Calculated properties

HSE06 hybrid DFT predicts that an O interstitial complexed with an O interstitial in 4H-SiC (4H polytype, charge +1, spin 1/2, about Cs symmetry, nucleus: C with 4 Si at 1.86 to 1.93 Å, 2.93 Å from the atom with the most spin) (remark: this charge is never the stable one) has a ¹³C hyperfine tensor eigenvalue with the smallest absolute value of 10.6 MHz, an intermediate-magnitude principal value of the ¹³C hyperfine tensor of 10.8 MHz, a largest-magnitude principal value of the ¹³C hyperfine tensor of 18.2 MHz and a core-polarization correction to the ¹³C Fermi-contact hyperfine coupling of -1.80 MHz.
rev-vdW-DF2 gives the band of the bend of OH bonded to Si (mixed with the rock of CH3 bonded to Si; Si-O stretch of OH bonded to Si; 2 modes per cell) on α-cristobalite SiO$_{2}$(101) surface with 2.4 trimethylsiloxy and 2.4 OH groups per nm² (cell area 1.6 nm²) (remark: such values missed their lab check in r2SCAN+rVV10; one of several forms of this termination; less sure, as it couples to atoms that were held) an intensity-weighted harmonic frequency ΣI_iω_i/ΣI_i of 829 cm-1.
r2SCAN+rVV10 predicts that pyrrole adsorbed on β-Si3N4(0001) with 6.0 F and 6.0 NH per nm² (molecularly adsorbed at 0.67 per nm²) has an E$_{def}$(surface) of 0.02 eV, a ΔE$_{def}$ of the adsorbate of 0.01 eV, an adsorbate-surface interaction energy E$_{int}$ at the adsorbed geometry of -0.49 eV and a nonlocal correlation contribution to the adsorption energy (dispersion) of -0.25 eV.
PBE0-D3(BJ)//ωB97X-D3(BJ) predicts that the gas-phase dissociative electron attachment e⁻ + SiMe(NMe2)3 → Si(NMe2)3 + CH3⁻ (remark: not checked against measurements) has a thermochemical reaction threshold ΔE(0 K) of 3.85 eV.
ωB97M-V//r2SCAN+rVV10 predicts that WCl$_{6}$ on an a-HfO$_{2}$ surface with an OH density of 6.7 nm⁻² (coverage 0.84 per nm², reacted: split into WCl5 (on Hf and O) and Cl (on Hf), 1 W-Cl bond opened) (remark: not checked against measurements; one small patch, and a learned potential made the glass; other products may be lower) has a reaction energy for chemisorption from the gas, with reaction at the surface (negative = exothermic) of -3.18 eV.
r2SCAN meta-GGA predicts that intergranular self-diffusion of ruthenium along the (20$\bar{2}$1)[1$\bar{2}$10] symmetrical tilt boundary in its hcp phase (remark: this method missed its lab check; may depend on the cell's width) has an activation energy in the easiest direction minus the bulk value of -2.30 eV.
r2SCAN meta-GGA predicts that Cr on Ni's site next to a vacancy of Ni in MnP-type NiSi (Pnma) (in the lowest form on its migration path) (remark: a rival form or path lies close; not checked against measurements) has a defect relaxation volume of 0.2 Å3.
LAK on r2SCAN geometries predicts that an O atom (bonded to 2 In, 1 Ga and 1 Zn; 2.78 Å from the defect) at an O vacancy holding one H (charge +1; as H on metal; the missing O was bonded to 3 In and 1 Zn; nearest metals In at 2.1 Å, In at 2.1 Å, In at 2.5 Å, Zn at 2.7 Å and Ga at 3.1 Å) in amorphous InGaZnO$_{4}$ quenched at 3 K/ps (remark: such values missed their lab check; a learned potential made the glass) has a ¹⁷O quadrupole coupling constant (C_Q) of -1.80 MHz.
LAK on r2SCAN geometries gives an In atom (bonded to 5 O; to 6 O without the defect; 2.23 Å from the defect) at an O vacancy holding one H (charge +1; as H on metal; the missing O was bonded to 1 In and 2 Ga; nearest metals Ga at 1.8 Å, In at 2.2 Å, Ga at 2.3 Å, Ga at 3.4 Å and Ga at 3.7 Å) in amorphous In-Ga-O with In:Ga = 1:5 (remark: such values missed their lab check, which had only other elements; a learned potential made the glass) a ¹¹⁵In NQCC (C_Q) of 346 MHz.
HSE06 hybrid DFT predicts that vanadium (V, which isn't a vacancy) on Si's site in GeSi3 (P-4m2) (an ordered alloy, on the 2g site with 2 Si + 2 Ge neighbours at a mean 2.38 Å) (remark: this method missed its lab check) has a highest thermodynamically stable charge state of 0.00 e and a lowest stable charge state of -1 e.
ωB97M-V//ωB97X-D3(BJ) predicts that gaseous Ga(O2CH)3 (name: tris(formato)gallium) (remark: not checked against measurements) has an ionization energy without geometry relaxation of 11.61 eV, an adiabatic ionisation potential (AIP) for forming the rearranged cation of 10.27 eV, an adiabatic electron affinity (AEA) for forming the rearranged anion of 0.95 eV and a vertical detachment energy of the rearranged negative ion of 3.62 eV.
HSE06 hybrid DFT gives the N dopant at the O site of amorphous In-Ga-O with cation ratio In:Ga = 3:1 (former O site (4 × In, originally 2.13, 2.21, 2.31, 2.64 Å), E$_{F}$ at CB edge, vs. 1/2 N$_{2}$ and 1/2 O$_{2}$) (remark: a learned potential made the glass; not checked against measurements, and a related check on crystals missed; one site in one model) an E$_{f}$ (q = +1) of 5.38 eV and an E$_{f}$ (q = -1) of 4.39 eV.
r2SCAN + transition-state theory with r2SCAN vibrations gives Ti-Si divacancy in TiSi (Pnma) (remark: this method missed its lab check on diffusion in compounds; uses lower magnetic states in which it wasn't relaxed) a log10(D$_{defect}$,a / cm² s⁻¹) at 300 °C of -18.5.
HSE06-D3(BJ)//r2SCAN+rVV10 predicts that the reaction HfCp2Cl2 → Hf(C5H5)2Cl* + Cl* (HfCp2Cl2 = dichlorobis(cyclopentadienyl)hafnium) on amorphous Ta2O5 with 4.7 OH per nm² (1.27 nm² cell) (remark: r2SCAN+rVV10 missed its lab check on barriers; one patch of a glass that a learned potential made; the slab has a lower form) has an E$_{TS}$ − E$_{IS}$, with the adsorbed state as initial state (IS) of 0.59 eV and an E$_{TS}$ relative to the separated reactants of -1.16 eV.
DFT (PBEsol) gives Ca-Hf co-doped wurtzite GaN with 16.7% Ca and 16.7% Hf on the cation sites (stress-free, Ga$_{32}$Ca$_{8}$Hf$_{8}$N$_{48}$ SQS supercell, one configuration, monodomain) (remark: the same calculation in r2SCAN+rVV10 missed its lab check) a piezoelectric strain constant d$_{33}$ of 12.0 pm/V, a piezoelectric strain constant d$_{31}$ of -5.2 pm/V, a piezoelectric strain constant d$_{15}$ of -4.7 pm/V and a d$_{33}$,f of a substrate-clamped film along the c axis of 6.61 pm/V.
r2SCAN+rVV10 predicts that the reaction Hacac → acac* + H* (by O-H scission; Hacac = acetylacetone (enol)) on a-TiO$_{2}$ slab with 4.1 surface OH per nm² (1.46 nm² supercell) (remark: not checked against measurements; one patch of a glass that a learned potential made) has a ΔE, separated reactants → adsorbed products of -1.39 eV.
r2SCAN meta-GGA gives vacant O site in amorphous In–Ga–Zn oxide (In:Ga:Zn = 3:1:2) (168-atom supercell, sample 5) (remark: a learned potential made the glass; not checked against measurements) a mean energy over all O sites relative to the most stable form found, charge +2, each only locally relaxed of 1.38 eV and a standard deviation of the energy among all O sites at charge state +2 after local relaxation only of 0.65 eV.
r2SCAN meta-GGA gives Ru at the Σ5 [001] symmetric tilt grain boundary with (210) boundary plane in fcc Ir (substituted for Ir, areal solute concentration 1.21 atoms/nm²) (remark: the solute's site lies off the boundary plane) a d$_{min}$(Ru-Ir) of 2.59 angstrom, a net Bader charge of the Ru solute atom of 0.39 e and a normal expansion relative to the clean grain boundary of -0.01 angstrom.
rev-vdW-DF2 predicts that adsorbed Ti(C$_{6}$H$_{6}$)$_{2}$ on the Si-terminated (111) surface of C54-phase TiSi$_{2}$ at a preadsorbed Si coverage of 15.4 atoms nm⁻² (surface cell area 1.82 nm²) (remark: the surface itself rearranges; the layer is metastable) has a q$_{ads}$ (Bader) of 0.60 e, a Δφ on adsorption of -1.32 eV and a highest-frequency harmonic mode of the adsorbate of 3128 cm-1.
ωB97M-V/SMD//B3LYP-D4 with no outer waters predicts that ZnCl$_{2}$(OH)(H$_{2}$O)⁻ (aq) (tetrahedral coordination, spin singlet) has a Zn IAO atomic charge of 1.46 e, a ⟨q$_{IAO}$⟩ of the Cl ligands of -0.83 e, an IAO partial charge of the OH ligand of -0.85 e, an intrinsic atomic orbital (IAO) charge of the aqua ligand of 0.05 e and an IAO partial charge of the most positively charged hydrogen atom of 0.433 e.
transition-state theory with Eckart tunneling on r2SCAN-D4//ωB97X-D3(BJ) gives the gas-phase ligand exchange Ir(acac)(CO)2 + Al(CH3)2Cl → IrCl(CO)2 + Al(acac)(CH3)2 (acac: acetylacetonate) (remark: not checked against measurements; overstated, as the saddle lies below the reactants) a common logarithm of the high-pressure limiting rate coefficient in cm³ molecule⁻¹ s⁻¹ at 100 °C of -10.2, a common logarithm of the high-pressure limiting rate coefficient in cm³ molecule⁻¹ s⁻¹ at 200 °C of -11.3, a common logarithm of the high-pressure limiting rate coefficient in cm³ molecule⁻¹ s⁻¹ at 300 °C of -12.0 and a common logarithm of the high-pressure limiting rate coefficient in cm³ molecule⁻¹ s⁻¹ at 400 °C of -12.5.
r2SCAN+rVV10 predicts that the etch step (*Ge)2(*GeH)Si(OH) + H2O(g) → (*Ge)2Si(OH)2 + *GeH2 (H2O breaking the Si-Ge dimer bond) on (100)-oriented Si$_{0.5}$Ge$_{0.5}$ with a 2×1 surface whose dimer atoms each carry one H (central Si with r(Si–O) = 1.66 Å and r(Si–Ge) = 2.39, 2.39, 2.46 Å before reaction, scissile bond 2.46 Å, A$_{cell}$ = 1.22 nm²) (remark: its k-points omit Γ, so the gap may be too wide; one random arrangement of the alloy) has a highest occupied level of the slab relative to the vacuum level before reaction of -4.91 eV and a pre-reaction lowest unoccupied energy level of the slab with respect to vacuum of -3.27 eV.
transition-state theory on r2SCAN+rVV10 gives the reaction Si-O + HF → Si-F + H-O of one molecule with one Si-O bond in amorphous SiOCN with 11 at.% H (Si$_{40}$O$_{40}$N$_{18}$C$_{10}$H$_{14}$ model) (representative scissile bond of 1.62 Å, attacked Si center bearing 3 O and 1 N, departing O 2-fold coordinated by Si with a bond angle of 120°) (remark: not checked against measurements; the glass is a bond-switching model; the attacked bond doesn't fully break; a higher saddle may lie on the way; no tunnelling or back reaction) a common logarithm of the preexponential factor A in s⁻¹ (T = 900 °C, zero-point contribution included) of 11.6.
r2SCAN on HSE06 geometries predicts that a vacancy of Al in wurtzite AlN (P63mc) (charge -1, spin 1, about Cs symmetry, nucleus: N with 4 Al at 1.88 to 1.90 Å, 2.91 Å from the atom with the most spin, mean of 2 alike) has a ¹⁴N quadrupole coupling constant e²qQ/h of -0.06 MHz and a net spin within the atom's Voronoi cell of 0.037 electrons.
rev-vdW-DF2 predicts that Al/Co-terminated CoAl(110) with adsorbed CHNH has a shortest C-Co distance (adsorbate C, surface Co) of 1.90 angstrom, a shortest C-Al distance (adsorbate C, surface Al) of 2.42 angstrom, a shortest N-Al distance (adsorbate N, surface Al) of 1.94 angstrom, a shortest N-Co distance (adsorbate N, surface Co) of 2.01 angstrom, a C-H bond length of the adsorbed species of 1.10 angstrom and a C-N bond length of the adsorbed species of 1.39 angstrom.
CCSD(T)//ωB97X-D3(BJ) predicts that gaseous GeH(SiH3) (name: hydrido(silyl)germanium) (remark: not checked against measurements) has an adiabatic ionisation potential (AIP) for forming the rearranged cation of 8.08 eV, an electron affinity at the fixed neutral geometry of 1.46 eV, an adiabatic EA of 1.58 eV and a first VDE of the corresponding monoanion of 1.66 eV.
rev-vdW-DF2 gives Hf/N-terminated HfN(100) with adsorbed CH$_{2}$OH (remark: the program warned about an electronic state) a q$_{ads}$ (Bader) of -0.67 e, a change in work function due to adsorption of one adsorbate per 1.03 nm² of -0.17 eV and a highest-frequency harmonic mode of the adsorbate of 3635 cm-1.
DFT (PBEsol) predicts that antipolar orthorhombic (Pbca) Hf0.5Zr0.5O2 with Sc on 6.25% of the cation sites and compensating vacancies on 1.56% of the O sites (clamped to the polar phase's (111) plane at -3% biaxial strain, in its own lowest orientation, one quasi-random Hf15Zr15Sc2O63 cell) (remark: not checked against measurements) has an energy relative to the polar o-phase (Pca2_1) film of -16.5 meV per formula unit.
LAK on r2SCAN geometries gives a Zn atom (bonded to 4 O; 3.33 Å from the defect) at interstitial H (charge -1; as H on metal; nearest metals Zn at 1.7 Å, Zn at 1.8 Å, Zn at 2.6 Å, Zn at 3.3 Å and Zn at 3.3 Å) in amorphous Ga-Zn-O with Ga:Zn = 1:5 (remark: such values missed their lab check; a learned potential made the glass; usually not the lowest form at this charge) a ⁶⁷Zn quadrupolar coupling constant C_Q of -19.7 MHz.
HSE06 on r2SCAN geometries gives a Ga atom (bonded to 4 O; 3.53 Å from the defect) at an O vacancy (charge +2; the missing O was bonded to 2 Ga and 1 Zn; nearest metals Zn at 2.2 Å, Ga at 2.3 Å, Ga at 2.6 Å, Zn at 3.3 Å and Zn at 3.5 Å) in a-InGaZnO (In:Ga:Zn = 1:2:1) (remark: such values missed their lab check; a learned potential made the glass) a C_Q(⁷¹Ga) of -20.2 MHz.
r2SCAN+rVV10 gives rocksalt-structured AlN with 16.7% of its cation sites taken by Zn and 16.7% by Hf (zero pressure, one Al$_{32}$Zn$_{8}$Hf$_{8}$N$_{48}$ SQS) (remark: this method missed its lab check) a total energy difference with respect to the wurtzite phase of 247.2 meV per formula unit.
ωB97X-D3(BJ) predicts that gaseous MoH(CO)5 (name: pentacarbonylhydridomolybdenum) has a Mo-H internuclear distance of 1.745 angstrom, a shortest center-to-ligand Mo-C distance of 2.046 angstrom, a maximum Mo–C distance (central atom to ligand) of 2.083 angstrom, a min ∠C-Mo-C of 84 degrees, a largest angle subtended at Mo by two C atoms of 171 degrees and a smallest C–Mo–H valence angle of 72 degrees.